First-principles data

ZnInGaO4 (R3m), Au on Ga's site, ordered model, neutral, 1e20 defects/cm³; PBEsol (partly with r2SCAN force constants) + T-matrix and Boltzmann transport (remark: the same calculation in r2SCAN missed its lab check; the real, disordered material conducts heat much less well); defect contribution to the mean phonon scattering rate at 0.5 THz 0.049 ns⁻¹; defect contribution to the mean phonon scattering rate at 1 THz 1.8 ns⁻¹; defect contribution to the mean phonon scattering rate at 1.5 THz 59 ns⁻¹; defect contribution to the mean phonon scattering rate at 2 THz 37 ns⁻¹; defect contribution to the mean phonon scattering rate at 3 THz 63 ns⁻¹; defect contribution to the mean phonon scattering rate at 4 THz 60 ns⁻¹
non-crystalline Si3N4 functionalized with NH2 at 4.3 groups/nm² and NH at 4.3 groups/nm², O atom (in C4H8O; bonded to C, and to Si of the surface) of reacted butanal (inserted into a surface Si-N bond), adsorption density 0.86 nm⁻²; r2SCAN ΔSCF on r2SCAN+rVV10 geometries (remark: not checked against measurements; one small patch, and a learned potential made the glass; the surface is metastable, as it has a lower form; other products may be lower); core-level O 1s binding-energy shift (relative to O bonded to C in gaseous butanal) -2.89 eV; initial-state part of the O 1s shift (relative to O bonded to C in gaseous butanal) -1.07 eV; final-state (screening) part of the O 1s shift (relative to O bonded to C in gaseous butanal) -1.82 eV
H-covered Si(001)-2×1, neutral S atom on Si's site, 2.36 nm² cell; r2SCAN+rVV10 (remark: this method missed its lab check; the dopant has lost some of that site's bonds); energy of the atom in the second layer relative to the ninth layer -0.23 eV
gaseous AlCp⁺, doublet, cation of: (cyclopentadienyl)aluminium; ωB97X-D3(BJ); zero point energy (ZPE) 2.326 eV
isolated S⁰–W⁰ atom pair, lowest-energy state found, ratio of the interatomic potential to the unscreened nuclear repulsion; scalar-relativistic r2SCAN (remark: not checked against measurements); screening function φ(0.25 Å) 0.160; screening function φ(0.3 Å) 0.122; screening function φ(0.35 Å) 0.0954; screening function φ(0.4 Å) 0.0756; screening function φ(0.45 Å) 0.0601; screening function φ(0.5 Å) 0.0479
gas-phase dissociative electron attachment e⁻ + Mg(iPr)Cl → Mg(iPr) + Cl⁻; B2GP-PLYP-D3(BJ)//ωB97X-D3(BJ) (remark: not checked against measurements); 0 K thermochemical threshold energy 1.26 eV
Cu atom inserted into amorphous Ni50Zr50, starting positions at the largest voids, after relaxation, mean over sites; r2SCAN (remark: a learned potential made the glass); Bader charge of Cu at its equilibrium site -0.85 e; V_Bader(Cu) at the energy minimum 15.9 Å^3; local moment on the Cu atom at its resting site 0.0 Bohr magnetons; nearest-neighbour distance from Cu at its equilibrium position 2.37 Å
non-crystalline Ga2O3, Ga atom (bonded to 5 O; to 4 O without the defect; 3.31 Å from the defect) at interstitial H (charge -1; as H on metal; nearest metals Ga at 1.6 Å, Ga at 2.2 Å, Ga at 2.5 Å, Ga at 2.6 Å and Ga at 3.2 Å); HSE06 on r2SCAN geometries (remark: such values missed their lab check; a learned potential made the glass; usually not the lowest form at this charge; includes a lasting rearrangement of the glass); C_Q(⁷¹Ga) -15.0 MHz
oxygen vacancy (V_O) close to the interface between amorphous HfO2 and amorphous Al2O3, z = 1.9 Å into a-Al2O3 (z = 0 at interface 2), bonding neighbors: 3 Al, 1 Hf; r2SCAN (remark: one site in one model; a nearby site is lower; a lower state of another sort isn't counted; not converged with the cell's size; a lower structure may be missing; the same calculation in HSE06 missed its lab check); effective correlation energy U (negative for negative-U behavior), charge state +1 -1.29 eV
gas-phase dissociative electron attachment e⁻ + InCl2(OMe) → InCl2 + OCH3⁻; PBE0-D3(BJ)//ωB97X-D3(BJ) (remark: not checked against measurements); 0 K thermochemical threshold energy 1.27 eV
triclinic ordered Hf0.5Zr0.5O2 (P-1), P incorporated on the O sublattice, ordered alloy, host site 2i (neighbors: 1 × Hf, 2 × Zr, 1 × O, ⟨d⟩ = 2.20 Å); r2SCAN; QTAIM charge of the P atom with the defect in the +5 charge state 2.38 e; QTAIM charge of the P atom with the defect in the +3 charge state 0.99 e; QTAIM charge of the P atom with the defect in the +1 charge state -0.26 e; QTAIM charge of the P atom with the defect in the -1 charge state -1.36 e
isolated In⁰–Sn⁰ atom pair, lowest-lying electronic state obtained; scalar-relativistic r2SCAN; ε_HOMO(R = 0.8 Å) -1.45 eV; ε_HOMO(R = 0.9 Å) -1.23 eV; ε_HOMO(R = 1 Å) -4.73 eV; ε_HOMO(R = 1.1 Å) -6.43 eV; ε_HOMO(R = 1.2 Å) -6.13 eV; ε_HOMO(R = 1.3 Å) -5.75 eV